With binary-encounter-Bethe (BEB) theory on G0W0 levels//ωB97X-D3(BJ), we obtain for gaseous SiF2(NCO) (name: difluoro(isocyanato)silicon) (remark: not checked against measurements) a k_ion (Maxwellian electrons, kBT = 2 eV) of 9.1e-17 m³/s, a k_ion (Maxwellian electrons, kBT = 3 eV) of 8.9e-16 m³/s, a k_ion (Maxwellian electrons, kBT = 5 eV) of 7.2e-15 m³/s and a k_ion (Maxwellian electrons, kBT = 10 eV) of 4.6e-14 m³/s.
With DFT (LDA), we obtain for rs-CaO (16-f.u. supercell, 4 Ca replaced with Zn) (Cm structure, one quasi-random supercell, no external stress, pseudo-cubic axes a, b, c from shortest to longest) (remark: not checked against measurements; functionals give different space groups) an a-axis lattice constant of 4.574 angstrom, a unit-cell edge length b of 4.574 angstrom, a lattice parameter c of 4.630 angstrom, a volume per f.u. of 24.22 Å3 and a maximum deviation of the cell angles from 90° of 0.1 degrees.
Calculations on Si on Hf's site next to Zr on Hf's site in monoclinic HfO2 (space group P21/c) (charge -1, C1 symmetry) with DFT-r2SCAN yield an average Si–O bond length over 3 bonds to the defect Si of 1.679 angstrom and a net spin magnetic moment of 1 Bohr magnetons.
Calculations on the Ga vacancy next to a S dopant on a N site in GaN (total spin moment of 2 μB in the 0 charge state and 1 μB in the -1 charge state) with DFT-r2SCAN (remark: such values missed their lab check) yield a FWHM at 0 K of the luminescence from electron capture by a centre of charge 0 of 0.31 eV and a PL band width W(0 K) for hole capture by the -1 state of 0.31 eV.
Calculations on the recoil ejection of OH from the surface of α-cristobalite SiO2(101) with 2.4 OSiMe3 and 2.4 OH per nm² (kick along the outward normal to the group OH as a whole, which has 1 O-Si bond to the surface and whose O lies 4.38 Å below the highest atom, 1.63 nm² cell at 0 K) with DFT-r2SCAN (remark: not checked against measurements) yield an energy to remove a neutral OH fragment to infinity without any relaxation of 6.01 eV.
Calculations on a free-standing (010) nanosheet of β-Ga2O3 (C2/m) containing 10 layers of cations (Miller indices referred to a 12.2 × 3.0 × 5.8 Å cell, 2 H2O adsorbed per 69 Å² surface cell on each side) with r2SCAN+rVV10 (remark: not checked against measurements; sensitive to the arrangement of H) yield an average bond length of OH bonded to 2 cations on the surface with the lower vacuum level of 1.94 angstrom and a mean Bader charge on OH coordinated to 2 cations on the lower-vacuum-level side of -0.64 e.
Calculations on a Ga atom (bonded to 4 O; 3.60 Å from the defect) at an O vacancy (charge 0; the missing O was bonded to 2 In and 1 Ga; nearest metals In at 1.6 Å, Ga at 1.7 Å, In at 2.2 Å, In at 3.1 Å and Zn at 3.5 Å) in amorphous In-Ga-Zn-O (In:Ga:Zn = 3:1:1) with HSE06 on r2SCAN geometries (remark: such values missed their lab check; a learned potential made the glass) yield a ⁷¹Ga C_Q of 17.5 MHz.
Calculations on the reaction AlCl2I* → AlCl2* + I* on Al-terminated D023-ZrAl3(110) with rev-vdW-DF2 (remark: this method puts whole depositions too far uphill) yield a reaction energy E_rxn, non-interacting separate adsorbates of -0.12 eV.
Calculations on the Si vacancy in zircon (ZrSiO4) (charge 0, spin 1, about C1 symmetry, nucleus: O with 1 Si at 1.64 Å and 2 Zr at 2.17 to 2.24 Å, 2.65 Å from the atom with the most spin) with r2SCAN on HSE06 geometries (remark: a lower, rearranged state exists; the state is in doubt) yield a ¹⁷O nuclear quadrupole coupling e²Qq/h of -2.25 MHz and a Voronoi spin population of the atom of 0.024 electrons.
Calculations on the reaction Si-O + H2 → Si-H + H-O of one molecule with one Si-O bond in non-crystalline La2Si2O7 (at one 1.64 Å bond selected for low product energy, attacked Si coordinated by 4 O, leaving O by 1 Si and 2 La, its other bonds at 96° and 108° to the breaking bond) with r2SCAN+rVV10 (remark: not checked against measurements; a learned potential made the glass; other bonds change too; the search is unsure in glasses with a metal) yield a pre-reactive complex energy relative to the separated reactants (free molecule and empty glass) of 0.20 eV.
With DFT-r2SCAN, we obtain for an In atom (with a share of the trapped electrons; neighbours O at 2.21, 2.22, 2.24, 2.29 and 2.49 Å; nearest metal In at 2.99 Å; 1.98 Å from the defect) at an O vacancy with one H 2.5 Å away (charge -1; as H on metal; the missing O was bonded to 3 In; the metals nearest to the vacant site are In at 1.7 Å, In at 2.0 Å, In at 2.5 Å, In at 3.3 Å and In at 4.0 Å) in amorphous In2O3 (remark: not checked against measurements; a learned potential made the glass; it may ionize in a larger cell; metals trap two of the electrons, and in HSE06 such forms are almost never as stable as charge +1; without the cell's charged background, about 0.2 eV higher per unit of positive charge; with the core hole its sign may differ) a ΔEB(In 1s, initial state) with respect to the pristine-film In average of 0.42 eV and an initial-state ΔBE(In 1s) vs. the same atom without the defect of 0.40 eV.
Calculations on a single Pd adatom at an A step (with a square microfacet) of Ru(0001) with DFT-PBEsol (remark: the same calculation in r2SCAN+rVV10 missed its lab check on metal adatoms) yield an energy change on adsorbing a free atom at the step's foot (negative if bound) of -5.056 eV.